Calculated properties

Tb4FeGa12 in Im-3m, (110) surface, ending in half a plane of Ga over 2 Ga and Tb2FeGa2 | r2SCAN | vacuum work function: 4.2 eV
Nb2RhPt in I4/mmm, (101) surface, ending in Nb over Pt | r2SCAN | vacuum work function: 3.6 eV
orthorhombic Sn₇Gd₃ in Cmmm, (1 1 0) surface, terminated by a half layer of Sn over Sn and Gd | r2SCAN | vacuum work function: 4.0 eV
hexagonal PbPdYb in P6̄2m, (112̄0) surface, terminated by Pd (out of 3 Pd) over 2 Pb | r2SCAN | vacuum work function: 4.2 eV
BiCu3Se4 in I-42m, (110) surface, ending in Se over 2 Cu | r2SCAN | vacuum work function: 5.4 eV
monoclinic Nb₆O in C2/m, (0 0 1) surface, terminated by O over 2 Nb | r2SCAN | vacuum work function: 4.3 eV
cubic Sn₃Eu in Pm3̄m, (1 1 0) surface, terminated by a half layer of Sn over EuSn | r2SCAN | vacuum work function: 3.8 eV
monoclinic Ag₂GeTe₃ in Cc, (1 1 1̄) surface, terminated by a half layer of Ag over Ag and Te | r2SCAN+rVV10 | vacuum work function: 5.4 eV
cubic MgSi₂₃ in Pm3̄n, (1 0 0) surface, terminated by MgSi₆ over 2 Si | r2SCAN | vacuum work function: 4.8 eV
orthorhombic AuPd₂Zr₂ in Cmcm, (1 0 0) surface, terminated by Pd over Zr | r2SCAN | vacuum work function: 4.7 eV
hexagonal AgGdGe in P6̄2m, (101̄0) surface, terminated by a half layer of AgGdGe over Ag | r2SCAN | vacuum work function: 3.6 eV
hexagonal GaMgCe in P6̄2m, (101̄0) surface, terminated by Ce over Ga | r2SCAN | vacuum work function: 2.8 eV
tetragonal FeBiO₄ in I4₁md, (1 0 1) surface, terminated by a half layer of O over Fe | r2SCAN | vacuum work function: 7.1 eV
hexagonal Fe₃UB₂ in P6/mmm, (101̄0) surface, terminated by UFe over B | r2SCAN | vacuum work function: 3.9 eV
orthorhombic PtFe₅ in Cmmm, (1 1 0) surface, terminated by Fe over Fe and Fe | r2SCAN | vacuum work function: 3.9 eV
tetragonal AlHfSc₂C in P4/mmm, (0 0 1) surface, terminated by Sc₂C over HfAl | r2SCAN | vacuum work function: 3.4 eV
ZrAl3-type InPd₃, (1 0 1) surface, terminated by Pd over Pd, Pd and In | r2SCAN | vacuum work function: 4.6 eV
rhombohedral MoTi₃C₄ in R3̄m, (011̄8) surface, terminated by MoTi3C4 over MoTi3C4 | r2SCAN | vacuum work function: 4.0 eV
tetragonal IrTbSi₃ in I4mm, (1 0 1) surface, terminated by Si over Si and Ir | r2SCAN | vacuum work function: 4.8 eV
tetragonal GaCo₄ in I4/m, (1 0 1) surface, terminated by a half layer of Ga over Co | r2SCAN | vacuum work function: 4.6 eV
BaPd2P2 in P4/mmm, (101) surface, ending in Pd over P | r2SCAN | vacuum work function: 3.5 eV
cubic InHfAu₂ in Fm3̄m, (1 1 1) surface, terminated by Au over Hf | r2SCAN | vacuum work function: 5.0 eV
Zr4CuO2 in Cmcm, (001) surface, ending in Zr over O | r2SCAN | vacuum work function: 3.5 eV
tetragonal InPt₅Si in P4/mmm, (1 0 0) surface, terminated by Pt₂In over Pt₃Si | r2SCAN | vacuum work function: 4.7 eV
SrSbAs in P21/m, (10-2) surface, ending in Sb over Sr | r2SCAN+rVV10 | vacuum work function: 3.8 eV
monoclinic La₃SbO₃ in C2/m, (1 0 2̄) surface, terminated by 2 O over LaO | r2SCAN | vacuum work function: 2.8 eV
Zr2PdSb3 in P-4m2, (100) surface, ending in half a plane of ZrSb2 over ZrPdSb | r2SCAN | vacuum work function: 4.4 eV
NbSe3 in P21/m, (10-1) surface, ending in Se over 2 Se | r2SCAN+rVV10 | vacuum work function: 4.8 eV
tetragonal Al₄FeMn in P4/mmm, (1 0 0) surface, terminated by FeAl₂ over MnAl₂ | r2SCAN | vacuum work function: 4.2 eV
cubic NbTiBa₂O₆ in Fm3̄m, (1 1 1) surface, terminated by a half layer of Ti over BaO₃ | r2SCAN | vacuum work function: 3.0 eV
cubic SnLu₃C in Pm3̄m, (1 1 1) surface, terminated by C over Lu₃Sn | r2SCAN | vacuum work function: 4.5 eV
β-MoSi₂, (101̄1) surface, terminated by 2 Si over Si | r2SCAN | vacuum work function: 5.0 eV; vs measured: MoSi2 (I4/mmm): work function 4.73 eV